{"formula": "Cu3N", "sg": "Pm-3m", "case": "Sb substituting for Cu, 1 in 24", "xc": "optB86b-vdW", "remark": "doubtful: it includes the strain energy of another functional's geometry", "substitution energy [eV]": 1.34}